First-principles data

Q: What does LDA give for TiVO4 (Cmmm) (remark: doubtful: the average over energy may be far from the value at the Fermi level itself, and can even change the other way)?
A: The density of states within about 0.2 eV of the Fermi energy is 0.499 states/eV per atom.

Q: What does optB88-vdW give for Sr2TiBiO6 (P4/mmm) (on the lattice of Sr2TiNbO6)?
A: The density of states within about 0.2 eV of the Fermi energy is 0.084 states/eV per atom.

Task: estimate the PBE result for PbSiSn (#156).
Answer: density of states within about 0.2 eV of the Fermi energy 0.250 states/eV per atom

Task: estimate the LDA result for CuFeSe2 (#156) (-0.75% biaxial strain in the (0001) plane).
Answer: density of states within about 0.2 eV of the Fermi energy 1.140 states/eV per atom, avg. Fermi velocity vF 1.969 10⁵ m/s, near-EF spin polarization -38.30 % and maximum spin magnetic moment on a single atom 2.950 μB

Task: estimate the r2SCAN result for AgZr (#166).
Answer: density of states within about 0.2 eV of the Fermi energy 1.010 states/eV per atom, avg. Fermi velocity vF 3.975 10⁵ m/s and total-energy difference E − E_P4/nmm 262.7 meV atom⁻¹

Task: estimate the PBE+SOC result for AuIn4 (#12).
Answer: density of states within about 0.2 eV of the Fermi energy 0.419 states/eV per atom

Task: estimate the PW91 result for Fe3Ni2 (#12).
Answer: density of states within about 0.2 eV of the Fermi energy 1.120 states/eV per atom, near-EF spin polarization -38.98 % and maximum spin magnetic moment on a single atom 2.481 μB
In the lab, Fe0.6Ni0.4 (alloy, Fm-3m) shows an ordered moment of 2.44 μB (polycrystal, for Fe, 298 K, disordered, neutron scattering).

Q: What does PBEsol give for BaO2Zr (#160) (-3% uniaxial strain along [0001]) (remark: doubtful)?
A: The density of states within about 0.2 eV of the Fermi energy is 0.340 states/eV per atom.